Computed values

PBEsol run on Cd2NF in R-3m, (11-20) surface, 3.5 Å film finished: mean NN distance = 2.199 Å, geometric slab thickness excluding atomic radii = 1.647 Å, closest atom–atom distance = 2.170 Å
PET-MAD-S 1.6 (machine-learned potential) run on Zn2AsI(11-20) surface in P3m1, 8.3 Å thick layer finished: surface energy γ = 0.29 J/m2
PBEsol run on SnGeSeTe(11-20) surface in R3m, 6.3 Å thick layer finished: mean NN distance = 2.637 Å, geometric slab thickness excluding atomic radii = 4.195 Å, closest atom–atom distance = 2.556 Å
PET-OMAD-S (machine-learned potential) run on GaAlSb2 in P-4m2 finished: volume = 28.8 A^3/atom